According to HSE06 hybrid DFT, rhombohedral Al5 As3 N2 (space group R3m, No. 160) (remark: doubtful: it includes the strain energy of another functional's geometry) has a ΔHf of -0.54 eV/atom.
At the r²SCAN+SOC level, monoclinic Cd2HgZnTe4 (cadmium mercury zinc telluride) (space group Pm, No. 6) (remark: doubtful: it includes the strain energy of another functional's geometry) shows a ΔHf of -0.46 eV/atom.
According to rev-vdW-DF2, rhombohedral SnPb3S8 (tin lead sulfide) (space group R-3, No. 148) (remark: doubtful: it includes the strain energy of another functional's geometry) has a ΔHf of -0.40 eV/atom.
According to r²SCAN+SOC, tetragonal C1 N1 Nb4 (space group I-4m2, No. 119) has a ΔHf of -0.70 eV/atom.
According to MS2, rhombohedral ZnSnN2 (zinc tin nitride) (space group R3m, No. 160) (remark: doubtful: it includes the strain energy of another functional's geometry) has a ΔHf of 0.13 eV/atom.
According to vdW-DF-cx, triclinic Al2 Cu2 S2 Se1 Te1 (space group P1, No. 1) (remark: doubtful: it includes the strain energy of another functional's geometry) has a ΔHf of -0.63 eV/atom.
At the HSE06 hybrid DFT level, tetragonal ZnNiGaAl intermetallic (space group P4mm, No. 99) shows a ΔHf of -0.20 eV/atom.
At the HSE06 hybrid DFT level, hexagonal NaCdAs (sodium cadmium arsenide) (space group P-6m2, No. 187) (remark: doubtful: it includes the strain energy of another functional's geometry) shows a ΔHf of -0.34 eV/atom.